G0W0 from r2SCAN + r2SCAN relaxation energies predicts that the N(O) defect in tetragonal BTO (space group P4mm, No. 99) (on the 2c site with 2 Ti neighbours at a mean 1.99 Å) (remark: the perfect host is probably unstable at 0 K; an unsure finite-size correction; the host's gap is unsure; not converged with the cell's size; not checked against measurements) has a (5+/4+) defect level above the top of the valence band of 0.22 eV.